Task: estimate the rSCAN result for platinum at the palladium position (Pt_Pd) in Sr2PdSn3 intermetallic (Fmmm, no. 69) (1 of 4 replaced) (remark: doubtful: it includes the strain energy of another functional's geometry).
Answer: substitution energy -0.26 eV

Q: What does DFT (LDA) give for sulfur at the selenium position (S_Se) (site 2 of 4) in wurtz-kesterite Li2ZnSnSe4 (1 of 16 replaced) (remark: doubtful: it includes the strain energy of another functional's geometry)?
A: The substitution energy is -0.44 eV.

Q: What does DFT-HSE06 give for zirconium at the tantalum position (Zr_Ta) (site 1 of 2) in MnTa2S4Se2 (P3m1, no. 156) (1 of 8 replaced) (remark: not the ground state; doubtful: it includes the strain energy of another functional's geometry)?
A: The substitution energy is -0.80 eV.

Task: estimate the DFT-r2SCAN result for zinc at the magnesium position (Zn_Mg) (next to 6 Mg and 8 Sc) in Mg5Sc6Al intermetallic (Cmmm, no. 65) (1 of 15 replaced).
Answer: substitution energy -0.52 eV